Simulation summary

r2SCAN + a Boltzmann size-effect model run on Ag2CaGe2 (I4/mmm), (100) top surface, current along [010], single crystal with fully diffuse surfaces (remark: not checked against measurements; its bulk resistivity comes from a calculation that missed its lab check) finished: ρ_film (5 nm, 295 K) = 27.0 μΩ cm, ρ_film (10 nm, 295 K) = 20.7 μΩ cm, ρ_film (20 nm, 295 K) = 17.2 μΩ cm
r2SCAN + a Boltzmann size-effect model run on FeB-type hafnium monosilicide, (101) top surface, current along [010], single crystal with fully diffuse surfaces (remark: not checked against measurements; its bulk resistivity comes from a calculation that missed its lab check) finished: ρ_film (5 nm, 295 K) = 42.5 μΩ cm, ρ_film (10 nm, 295 K) = 30.5 μΩ cm, ρ_film (20 nm, 295 K) = 23.8 μΩ cm
PBEsol + a Boltzmann size-effect model run on half-Heusler MgNiSb (F-43m), averaged over orientations, single crystal with fully diffuse surfaces (remark: not checked against measurements; its bulk resistivity comes from a calculation that missed its lab check) finished: ρ_film (5 nm, 295 K) = 17.7 μΩ cm, ρ_film (10 nm, 295 K) = 13.0 μΩ cm, ρ_film (20 nm, 295 K) = 10.4 μΩ cm, ρ_film (50 nm, 295 K) = 8.87 μΩ cm
RPBE + a Boltzmann size-effect model run on MgNi2Sn (Fm-3m), averaged over orientations, single crystal with fully diffuse surfaces (remark: not checked against measurements; its bulk resistivity comes from a calculation that missed its lab check) finished: ρ_film (5 nm, 295 K) = 18.8 μΩ cm, ρ_film (10 nm, 295 K) = 14.5 μΩ cm, ρ_film (20 nm, 295 K) = 12.2 μΩ cm, ρ_film (50 nm, 295 K) = 10.7 μΩ cm
r2SCAN + a Boltzmann size-effect model run on Cu2SrSi2 (I4/mmm), (101) top surface, current in that plane and perpendicular to [010], single crystal with fully diffuse surfaces (remark: not checked against measurements; its bulk resistivity comes from a calculation that missed its lab check) finished: ρ_film (5 nm, 295 K) = 17.6 μΩ cm, ρ_film (10 nm, 295 K) = 13.1 μΩ cm, ρ_film (20 nm, 295 K) = 10.6 μΩ cm
r2SCAN + a Boltzmann size-effect model run on FeB-type TiSi (Pnma), (011) top surface, current in that plane and perpendicular to [01-1], single crystal with fully diffuse surfaces (remark: not checked against measurements; its bulk resistivity comes from a calculation that missed its lab check) finished: ρ_film (5 nm, 295 K) = 52.8 μΩ cm, ρ_film (10 nm, 295 K) = 37.5 μΩ cm, ρ_film (20 nm, 295 K) = 29.0 μΩ cm
PBEsol + a Boltzmann size-effect model run on aluminium (Al), averaged over orientations, single crystal with fully diffuse surfaces finished: ρ_film (5 nm, 295 K) = 6.77 μΩ cm, ρ_film (10 nm, 295 K) = 4.71 μΩ cm, ρ_film (20 nm, 295 K) = 3.55 μΩ cm, ρ_film (50 nm, 295 K) = 2.80 μΩ cm
r2SCAN + a Boltzmann size-effect model run on CrB-type ZrAl (Cmcm), (011) top surface, current along [100], single crystal with fully diffuse surfaces (remark: not checked against measurements; its bulk resistivity comes from a calculation that missed its lab check) finished: ρ_film (5 nm, 295 K) = 21.4 μΩ cm, ρ_film (10 nm, 295 K) = 19.2 μΩ cm, ρ_film (20 nm, 295 K) = 18.1 μΩ cm
r2SCAN + a Boltzmann size-effect model run on D022 HfGa3 (I4/mmm), (101) top surface, current in that plane and perpendicular to [010], single crystal with fully diffuse surfaces (remark: not checked against measurements; its bulk resistivity comes from a calculation that missed its lab check) finished: ρ_film (5 nm, 295 K) = 28.0 μΩ cm, ρ_film (10 nm, 295 K) = 20.2 μΩ cm, ρ_film (20 nm, 295 K) = 16.0 μΩ cm
PBEsol + a Boltzmann size-effect model run on MoPt2 (Immm), (001) top surface, current in that plane and perpendicular to [100], single crystal with fully diffuse surfaces (remark: not checked against measurements; its bulk resistivity comes from a calculation that missed its lab check; the lattice has imaginary phonons at 295 K in one or more functionals) finished: ρ_film (5 nm, 295 K) = 26.9 μΩ cm, ρ_film (10 nm, 295 K) = 22.2 μΩ cm, ρ_film (20 nm, 295 K) = 19.8 μΩ cm
r2SCAN + a Boltzmann size-effect model run on LuSi (Cmcm), (001) top surface, current in that plane and perpendicular to [100], single crystal with fully diffuse surfaces (remark: not checked against measurements; its bulk resistivity comes from a calculation that missed its lab check) finished: ρ_film (5 nm, 295 K) = 90.9 μΩ cm, ρ_film (10 nm, 295 K) = 60.7 μΩ cm, ρ_film (20 nm, 295 K) = 44.9 μΩ cm
r2SCAN + a Boltzmann size-effect model run on beta-zirconium monosilicide, (110) top surface, current in that plane and perpendicular to [001], single crystal with fully diffuse surfaces (remark: not checked against measurements; its bulk resistivity comes from a calculation that missed its lab check) finished: ρ_film (5 nm, 295 K) = 35.8 μΩ cm, ρ_film (10 nm, 295 K) = 25.4 μΩ cm, ρ_film (20 nm, 295 K) = 19.7 μΩ cm
PBEsol + a Boltzmann size-effect model run on Heusler AlZrCu2 (Fm-3m), averaged over orientations, single crystal with fully diffuse surfaces (remark: not checked against measurements; its bulk resistivity comes from a calculation that missed its lab check) finished: ρ_film (5 nm, 295 K) = 29.2 μΩ cm, ρ_film (10 nm, 295 K) = 23.2 μΩ cm, ρ_film (20 nm, 295 K) = 20.1 μΩ cm, ρ_film (50 nm, 295 K) = 18.4 μΩ cm
r2SCAN + a Boltzmann size-effect model run on V2B3 (Cmcm), (111) top surface, current in that plane and perpendicular to [10-1], single crystal with fully diffuse surfaces (remark: not checked against measurements; its bulk resistivity comes from a calculation that missed its lab check) finished: ρ_film (5 nm, 295 K) = 28.7 μΩ cm, ρ_film (10 nm, 295 K) = 22.8 μΩ cm, ρ_film (20 nm, 295 K) = 19.6 μΩ cm
r2SCAN + a Boltzmann size-effect model run on TaPd2 (Immm), (110) top surface, current along [1-10], single crystal with fully diffuse surfaces (remark: not checked against measurements; its bulk resistivity comes from a calculation that missed its lab check) finished: ρ_film (5 nm, 295 K) = 21.8 μΩ cm, ρ_film (10 nm, 295 K) = 17.2 μΩ cm, ρ_film (20 nm, 295 K) = 14.8 μΩ cm
r2SCAN + a Boltzmann size-effect model run on Ni2YGe2 (I4/mmm), (110) top surface, current along [1-11], single crystal with fully diffuse surfaces (remark: not checked against measurements; its bulk resistivity comes from a calculation that missed its lab check) finished: ρ_film (5 nm, 295 K) = 26.8 μΩ cm, ρ_film (10 nm, 295 K) = 22.8 μΩ cm, ρ_film (20 nm, 295 K) = 20.7 μΩ cm